Calculations on an O atom (bonded to 1 In and 3 Zn; 2.82 Å from the defect) at interstitial H (charge +1; as a hydroxyl; nearest metals Zn at 2.4 Å, Zn at 2.4 Å, Zn at 2.4 Å, Ga at 2.4 Å and In at 2.7 Å) in InGaZnO4 in a low-density amorphous state at 5.53 g/cm³ with r2SCAN meta-GGA (remark: such values missed their lab check; a learned potential made the glass) yield a ¹⁷O quadrupolar coupling constant C_Q of 3.56 MHz and an electric field gradient asymmetry parameter of 0.55.